First-principles data

formula & space group & system & theory & remark & result \\
\hline
4H-SiC & - & (Sc_Si–F_i) defect complex, 4H polytype, charge +1, spin 1/2, on the quasi-cubic site of Si, about Cs symmetry, nucleus: Si with 4 C at 1.87 to 1.89 Å, 1.87 Å from the atom with the most spin, mean of 2 alike & DFT-HSE06 & - & Voronoi spin population of the atom -0.001 electrons; net s-electron spin within the atom's projector augmented-wave sphere -0.003 electrons; local p-channel spin population (PAW-sphere projection) -0.007 electrons; Nd↑ − Nd↓ in the atom's PAW sphere 0.007 electrons \\
monoclinic HfO2 & P2_1/c & (F_O–La_Hf) defect complex, charge -1, spin 1/2, on the O site with 3 Hf at a mean 2.08 Å, about C1 symmetry, nucleus: Hf with 6 O at 2.07 to 2.28 Å and 1 F at 2.12 Å, with the most spin & DFT-HSE06 & this charge is never the stable one & Voronoi spin population of the atom 0.297 electrons; net s-electron spin within the atom's projector augmented-wave sphere 0.002 electrons; local p-channel spin population (PAW-sphere projection) 0.003 electrons; Nd↑ − Nd↓ in the atom's PAW sphere 0.260 electrons \\
zinc-blende GaAs & - & Zr_Ga, charge 0, spin 1/2, about D2 symmetry, nucleus: Ga with 4 As at 2.44 to 2.46 Å, 4.06 Å from the atom with the most spin, mean of 4 alike & DFT-HSE06 & - & Voronoi spin population of the atom 0.015 electrons; net s-electron spin within the atom's projector augmented-wave sphere 0.009 electrons; local p-channel spin population (PAW-sphere projection) 0.007 electrons \\
ordered Hf0.5Zr0.5O2 & Pc & Cr_Hf, polar orthorhombic phase, Hf and Zr in alternate (001) planes, charge +1, spin 1/2, about C1 symmetry, nucleus: Cr with 6 O at 1.61 to 2.13 Å, part of the defect and with the most spin & DD-PBE0 on HSE06 geometries & may be spin-contaminated & Voronoi spin population of the atom 1.170 electrons \\
3C-GaP & - & Ge_P, charge 0, spin 1/2, about C1 symmetry, nucleus: Ga with 3 P at 2.34 to 2.36 Å and 1 Ge at 2.52 Å, 2.52 Å from the atom with the most spin & PBEsol on HSE06 geometries & sensitive to the k-mesh & Voronoi spin population of the atom 0.084 electrons \\
zinc-blende Si0.5Ge0.5 & F-43m & Se_Si, an ordered alloy, charge +1, spin 1/2, about Td symmetry, nucleus: Si with 4 Ge at 2.38 to 2.40 Å, 2.38 Å from the atom with the most spin, mean of 12 alike & PBEsol on HSE06 geometries & - & Voronoi spin population of the atom 0.009 electrons \\
c-Si & - & (Zn_Si–Ni_i) defect complex, charge -1, spin 1/2, about Cs symmetry, nucleus: Si with 1 Ni at 2.30 Å and 4 Si at 2.35 to 2.45 Å, 2.3 Å from the atom with the most spin & r2SCAN on HSE06 geometries & - & Voronoi spin population of the atom 0.062 electrons \\
hexagonal La2O3 & P-3m1 & Zr on La's site, charge 0, spin 1/2, about Cs symmetry, nucleus: La with 7 O at 2.32 to 2.79 Å, 3.72 Å from the atom with the most spin & r2SCAN on HSE06 geometries & this charge is never the stable one & Voronoi spin population of the atom 0.010 electrons \\
Hf1 O4 Si1 & I4_1/amd & (B_Si–N_O) defect complex, charge -1, spin 1/2, about Cs symmetry, nucleus: Si with 4 O at 1.62 to 1.63 Å, 4.12 Å from the atom with the most spin & r2SCAN on HSE06 geometries & - & Voronoi spin population of the atom 0.000 electrons \\
monoclinic ZrO2 & P21/c & Nb on Zr's site next to interstitial H, charge +1, spin 1/2, about C1 symmetry, nucleus: Nb with 7 O at 2.05 to 2.21 Å and 1 H at 2.34 Å, part of the defect and with the most spin & r2SCAN on HSE06 geometries & - & Voronoi spin population of the atom 0.728 electrons \\
cubic Y2O3 & Ia-3 & Hf_Y, charge 0, spin 1/2, on the Y site with 6 O at a mean 2.28 Å, about C1 symmetry, nucleus: Y with 6 O at 2.23 to 2.43 Å, with the most spin & DD-PBE0 on HSE06 geometries & - & Voronoi spin population of the atom 0.168 electrons \\